Computed values

rev-vdW-DF2//r2SCAN+rVV10 predicts that the etch step Cl2(g) → Cl (held as an anion, near the surface but with no covalent bond to it) + Cl (on the site's own Si and its neighbour Si), with the surface's Si-Si (the named bond) parted (the first reaction of Cl2 near the Si-Si dimer bond of (*Ge)2(*SiCl)SiCl; Ge in place of two of the site's Si neighbours) on Si(100)-(2×1), with one Cl on each dimer atom (1.18 nm² cell) (remark: not checked against measurements) has an E_ads before reaction (negative = bound) of -0.16 eV and an energy of the product relative to the separated reactants of -0.17 eV. r2SCAN+rVV10 predicts that the etch step (*O)Si(OH)3 + H2O(g) → *OH + Si(OH)4(g) (H2O breaking the last Si-O back bond, with a neighbouring group of the surface as the proton's relay; once the site has reacted with 1 H2O) on (0001) face of alpha-quartz SiO₂ bearing 9.7 geminal silanols per square nanometer (1.44 nm² cell) (remark: not checked against measurements) has an adsorption energy E_ads before reaction (negative = exothermic) of -0.68 eV, a ΣE(isolated products) − ΣE(isolated reactants) of 0.90 eV, a reaction energy ΔE_r (free reactants to adsorbed products, desorption excluded) of -0.23 eV and an E_des of the gaseous product of 1.14 eV.